Cu₃CS₄ (#121), uniaxial strain ε = -1% along [001] by DFT-PBEsol → E_strained − E_unstrained 0.315 meV atom⁻¹, longitudinal stress in uniaxial tension (+) or compression (−) -0.733 GPa
Mo₃CAs (#63), ε_biax = +1% in the (001) plane by MACE-MPA-0 (machine-learned potential) → E_strained − E_unstrained 2.266 meV atom⁻¹, average in-plane stress (σxx + σyy)/2 (tensile > 0) 2.603 GPa
PbZrO3 (Amm2), -0.75% uniaxial strain along [001] by CHGNet 0.3.0+D3(BJ) (machine-learned potential) → E_strained − E_unstrained 0.229 meV atom⁻¹, longitudinal stress in uniaxial tension (+) or compression (−) -0.647 GPa
ordered Cd₀.₈₇₅Zn₀.₁₂₅Se₀.₁₂₅Te₀.₈₇₅ (#160), ε_biax = -1% in the (0001) plane by Stillinger-Weber (force field) → E_strained − E_unstrained 1.807 meV atom⁻¹, average in-plane stress (σxx + σyy)/2 (tensile > 0) -0.904 GPa
HfCoGe (Pnma), +1.2% biaxial strain in the (001) plane by DFT (r2SCAN) → E_strained − E_unstrained 3.445 meV atom⁻¹, average in-plane stress (σxx + σyy)/2 (tensile > 0) 3.127 GPa
wurtzite InSb (P63mc), +1.12% shear strain between [11-20] and [0001] by r2SCAN+D3(BJ) → E_strained − E_unstrained 0.236 meV atom⁻¹, τ 0.199 GPa
CoPd (#51), (001) in-plane biaxial strain of +3%, no out-of-plane cell relaxation by MEAM (force field) → E_strained − E_unstrained 42.28 meV atom⁻¹, average in-plane stress (σxx + σyy)/2 (tensile > 0) 15.94 GPa
Li₂RhGa (#216), ε_biax = +2.4% in the (001) plane by DFT (LDA) (remark: doubtful) → E_strained − E_unstrained 4.944 meV atom⁻¹